DFT results

PBE0-D3(BJ) run on gas-phase reaction Be(OtBu)2 → Be(OtBu) + OtBu finished: Be-O bond length to the leaving ligand in the reactant = 1.416 Å, total Wiberg-Mayer bond order to the leaving ligand = 0.44, relaxed force constant of the breaking bond = 404 N/m, q_Bader(LG), reactant (LG = leaving group) = -0.86 e, electronic dissociation energy to unrelaxed fragments = 514 kJ/mol
r2SCAN+rVV10 run on tetragonal (P42/nmc) HfO2, clamped to the polar phase's (111) plane at -3% biaxial strain, in its own lowest orientation (remark: the tetragonal cell is distorted, and is tetragonal only on average) finished: effective coordination number of Hf = 6.1, average bond length of Hf = 2.111 Å, effective coordination number of O = 3.1, average bond length of O = 2.115 Å
r2SCAN + a Boltzmann size-effect model run on LaPd (space group Cmcm), (101) top surface, current in that plane and perpendicular to [10-1], single crystal with fully diffuse surfaces (remark: not checked against measurements; its bulk resistivity comes from a calculation that missed its lab check) finished: electrical resistivity at T = 295 K for a square cross-section interconnect line with 5 nm width = 70.3 uOhm cm, electrical resistivity at T = 295 K for a square cross-section interconnect line with 10 nm width = 49.3 uOhm cm, electrical resistivity at T = 295 K for a square cross-section interconnect line with 20 nm width = 39.3 uOhm cm
RPBE//r2SCAN+rVV10 run on α-cristobalite SiO2(101) surface with a single-silanol density of 4.9 nm⁻², reaction O-SiHCl2* + NH3 → O-SiHCl(NH2)* + HCl (co-reactant's ligand exchange; following O-H* + SiHCl3 → O-SiHCl2* + HCl; the grafted Si is bonded to one O of the surface), 1.63 nm² cell (remark: not checked against measurements) finished: adsorption energy before reaction (negative if bound) = -0.11 eV, ΔE_rxn from the separated reactants to the separated products = 0.27 eV, reaction energy at the most stable site found, from separated reactants to separated products = 0.17 eV, pre-desorption reaction energy, from separated reactants to adsorbed products = 0.15 eV, energy required to desorb the gaseous product = 0.12 eV
PBEsol run on TiO2 (anatase, 8 f.u. cell, 3 Hf in place of Ti), one quasi-random cell, stress-free, space group P2, the ideal anatase cell's axes a ≤ b, single domain at 0 K and fixed strain (remark: the same calculation in r2SCAN+rVV10 missed its lab check; the cell is polar, so this may be a frozen ferroelectric's response) finished: ε_r along b between E = −1 and +1 MV/cm = 76.0, induced dipole moment per unit volume along b at 1 MV/cm (dielectrically stiffer sense) = 5.18 μC cm⁻², stored energy density U under an electric field of 1 MV/cm in the less polarizable sense along b = 1.99 J/cm³, induced dipole moment per unit volume at 1 MV/cm along the dielectrically softer sense of b = 8.11 μC cm⁻², W_st (1 MV/cm, E ∥ b, softer sense) = 2.52 J/cm³
r2SCAN-D4/SMD//B3LYP-D4 run on aqueous-phase Ge–H bond breaking induced by HF2⁻ in the Ge(SiH3)F2–H cluster representing SiGe, 3 further explicit waters, etchant at 1 mol/L, associative path (remark: this method missed its lab check; ωB97M-V's barriers for Ge and SiGe are far above those from measured etch rates) finished: Gibbs free energy barrier at 25 °C (largest rise from the reactants or any preceding minimum) = 72.0 kJ/mol, log10(k_Eyring/s⁻¹) per bond at 25 °C with 1 mol/L etchant = 0.2
RPBE//rev-vdW-DF2 run on reaction Ta(N(CH3)2)* + H* → Ta* + HN(CH3)2* on Si-terminated TaSi2(10-12) (remark: this method puts whole depositions too far uphill) finished: ΔE_rxn (species adsorbed separately) = 1.18 eV
RPBE on rescaled r2SCAN geometries run on tetragonal CuAl2 (space group I4/mcm), boron trapped by the copper vacancy, B next to 2 Cu and 8 Al (remark: not checked against measurements) finished: ZPE-uncorrected E_bind(B_i–vacancy) with attraction taken as positive = 0.45 eV, energy released when the vacancy captures an interstitial B atom (positive if exothermic, with r²SCAN zero-point correction) = 0.49 eV
LAK on r2SCAN geometries run on am-InGaZnO4, In atom (neighbours O at 2.11, 2.14, 2.16, 2.20 and 2.27 Å; nearest metal In at 3.22 Å; 4.95 Å from the defect) at an O vacancy (charge +1; the missing O was bonded to 1 In, 1 Ga and 2 Zn; nearest metals Ga at 1.9 Å, Zn at 2.2 Å, Zn at 2.3 Å, In at 2.4 Å and Zn at 3.3 Å) (remark: not checked against measurements; a learned potential made the glass; it may ionize in a larger cell; the isotropic part lacks core polarization; this form is never the stable one in HSE06) finished: ¹¹⁵In hyperfine tensor average (A_xx + A_yy + A_zz)/3 = 170 MHz, smallest-magnitude principal value of the ¹¹⁵In hyperfine tensor = 167 MHz, ¹¹⁵In A-tensor principal value (middle by absolute value) = 167 MHz, principal ¹¹⁵In hyperfine coupling constant of greatest magnitude = 176 MHz
ωB97M-V//r2SCAN+rVV10 run on LaF3 surface with (0001) orientation, reaction La* + 3 F* + 3 Ga(NMe2)3(g) → La vacancy + La(NMe2)3(g) + 3 GaF(NMe2)2(g) at a top La atom (originally bonded to 9 F), 1.33 nm² cell (remark: r2SCAN+rVV10 missed its lab check on which materials etch) finished: overall reaction energy per atom removed = 9.05 eV
harmonic transition-state theory on RPBE//rev-vdW-DF2 run on CH2C(CH)OH* → CH2C(CH)O* + H* on Ru(10-11) finished: log10 of the forward rate constant in s⁻¹ at 200 °C = 4.9, log10 of the forward rate constant in s⁻¹ at 300 °C = 6.3, log10 of the forward rate constant in s⁻¹ at 400 °C = 7.3, common logarithm of the rate constant of the back reaction in s⁻¹ per site, at 300 °C and unit coverages = 3.6
BEEF-vdW on rescaled rev-vdW-DF2 geometries run on P in place of one Ir atom 2.2 Å below the stepped Ir(211) surface (remark: the same calculation in rev-vdW-DF2 missed its lab check on pure metals; metastable, as the impurity lies over 1 eV lower away from the site) finished: ΔE_sub (P from PH3(g) − 3/2 H2(g), Ir to Ir(s)) = 0.45 eV, segregation energy ΔE_seg referenced to a like site 4.6 Å beneath the surface (negative values favour this site) = -0.72 eV
HSE06 on r2SCAN+rVV10 geometries run on zinc blende GaN with Ca on 8.33% of the cation sites and Hf on 8.33% of the cation sites, stress-free, one quasi-random Ga40Ca4Hf4N48 cell (remark: not checked against measurements) finished: valence band top measured from that of the wurtzite phase, using anion alignment = 0.17 eV, LUMO level relative to the wurtzite phase's LUMO, aligned at the anions = -0.14 eV
ωB97M-V//ωB97X-D3(BJ) run on gas-phase dissociative ionization e⁻ + SiMe(OEt)3 → SiMe(OEt)2⁺ + OEt + 2 e⁻ (remark: not checked against measurements; a structure keeps a stray imaginary mode) finished: thermochemical onset at 0 K = 10.88 eV
rev-vdW-DF2 on r2SCAN+rVV10 geometries run on amorphous Zn2SiO4, reaction Si-O + HF → Si-F + H-O of one molecule with one Si-O bond, at one 1.65 Å bond picked for a low product, with the attacked Si bonded to 4 O, and the leaving O to 1 Si and 2 Zn at angles of 119° and 123° to the bond (remark: the same calculation in r2SCAN+rVV10 missed its lab check on reaction energies; a learned potential made the glass; other bonds change too; the search is unsure in glasses with a metal; the molecule splits at another bond first) finished: net reaction energy E_rxn (reference: molecule in vacuum and empty glass matrix, negative values favorable) = -0.88 eV
rev-vdW-DF2//r2SCAN+rVV10 run on originally adsorbate-free (111) facet of bixbyite In2O3 after an uptake of 10.1 HCl per nm², removal of one surface atom as H2O(g), 1.78 nm² cell (remark: not checked against measurements; a rebuilt layer, which a real surface needn't reach; an upper bound) finished: ΔE_rem (minimum over sites found, any ligands supplied by the surface) = 0.33 eV
LAK + Landauer transport run on the Σ3 (55-1)/(117)[1-10] asymmetric tilt grain boundary in fcc Cu (remark: the same calculation in r2SCAN missed its lab check) finished: specific resistance (resistance × area) = 0.108 fΩ m², mean electron reflectivity seen from the (55-1) grain = 12.6 %, mean electron reflectivity seen from the (117) grain = 9.27 %, Landauer conductance divided by cross-sectional area = 1.017 ×10¹⁵ S/m²
RPBE//rev-vdW-DF2 run on the reaction MoOCl3* → MoCl3* + O* on Mo/Si-terminated tetragonal MoSi2(110) (remark: this method puts whole depositions too far uphill) finished: ΔE_rxn (species adsorbed separately) = 0.25 eV
a collision-limit estimate on ωB97M(2)//PBE0-D3(BJ) run on the gas-phase reaction InMe3(OH2) → InMe3 + H2O (remark: not checked against measurements) finished: log₁₀ of the upper-bound high-pressure-limit rate coefficient in s⁻¹ at 200 °C = 12.1, log₁₀ of the upper-bound high-pressure-limit rate coefficient in s⁻¹ at 300 °C = 12.8
rev-vdW-DF2 run on reaction Rh(cod)* → Rh(cyclo[CH2CH2CHCHCH2CHCHCH])* + H* on Rh(111) precovered with 4.0 N per nm², 1.01 nm² cell, cod: 1,5-cyclooctadiene (remark: this method puts whole depositions too far uphill) finished: ΔE_rxn (species adsorbed separately) = 0.54 eV
HSE06 run on tetragonal BaTiO3 (space group P4mm), copper dopant on a barium site, with the pure elements as reservoirs (remark: the perfect host is probably unstable at 0 K; not checked against measurements) finished: defect formation energy at mid-gap = 5.83 eV, preferred defect charge q with the electron chemical potential at mid-gap = 0.00 e, E_form at the VBM (q = +1) = 4.76 eV, E_form at the VBM (q = 0) = 5.83 eV, E_form at the VBM (q = -1) = 8.57 eV
scalar-relativistic MP2 run on pair of neutral N and Ta atoms in vacuum, lowest electronic state found, classical scattering by the repulsive part of the potential, by centre-of-mass energy (remark: not checked against measurements) finished: transport cross section at 100 eV = 2.61 Å²
ωB97X-D3(BJ) run on the gas-phase oxidative addition Ru(chd)(CO)2 + SiH2Cl2 → Ru(SiH2Cl)(chd)Cl(CO)2, chd: 1,3-cyclohexadiene finished: r(Si···Cl) in the product (cleaved bond) = 2.86 Å, Mayer bond order of the broken Si-Cl bond in the product = 0.11, distance between the newly bonded Ru and Si atoms in the product = 2.34 Å, MBO(Ru–Si) for the new bond in the product = 0.88, distance between the newly bonded Ru and Cl atoms in the product = 2.43 Å, MBO(Ru–Cl) for the new bond in the product = 0.79
detailed balance with unit sticking on optB88-vdW//rev-vdW-DF2 run on CH3C(O)CHCCH2/IrSi(011), Si-terminated, axes b < a < c (remark: the same calculation in rev-vdW-DF2 missed its lab check on binding energies) finished: log10 of the rate constant for desorption in s⁻¹ at 200 °C = -9.6, log10 of the rate constant for desorption in s⁻¹ at 300 °C = -4.4, log10 of the rate constant for desorption in s⁻¹ at 400 °C = -0.8